[PBEsol on rescaled r2SCAN geometries] elemental ruthenium (P6_3/mmc), substitutional Al-P pair (both on Ru sites), 2.95 Å pair in a 96-site cell, parent sites 2.71 Å apart, 3 host atoms common to both first shells (remark: the same calculation in r2SCAN missed its lab check on indium's pairs in Cu and Ag; the interaction reaches far, so further shells and periodic images may matter; may not be converged with the k-mesh): binding energy (positive if they attract) = 0.009 eV
[PBEsol on rescaled r2SCAN geometries] molybdenum (Im-3m), complex of an interstitial N atom and a substitutional S_Mo defect, pair at 2.84 Å in a cell of 108 lattice sites, no bridging host atoms, 5 Mo in the first shell of N (remark: not checked against measurements; the interaction reaches far, so further shells and periodic images may matter): binding energy (positive if they attract) = 0.514 eV